First-principles data

Compound; Theory; Conduction band step from PtSeS to HfS₂ [eV]
monolayer hafnium disulfide stacked on monolayer PtSeS; r2SCAN+rVV10 with HSE06 band edges; -0.257